Computed values

| Formula | Symmetry | Method | Valence spin splitting [meV] | Valence spin splitting coefficient α [eV Å] | Conduction spin splitting [meV] | Conduction spin splitting coefficient α [eV Å] |
|---|---|---|---|---|---|---|
| CsGeI₂Br | Cm | r2SCAN with spin–orbit coupling | 0.00 | 0.26 | 24 | 0.81 |
| Fr₂Li₂GeO₄ | P-1 | r2SCAN with spin–orbit coupling | 0.00 | 0.00 | 0.00 | 0.00 |